Computed values

With LDA, we obtain for Fe6AlGaSi4 (space group P6/mmm, #191) a net spin moment of 0.65 μB per atom. With HSE06, we obtain for cesium incorporated on the barium sublattice (7-fold site) in Ba2MgAs2 (space group Cmc21, #36) (1 out of 12) a computed HOMO-LUMO energy gap ΔEHL of 0.000 eV.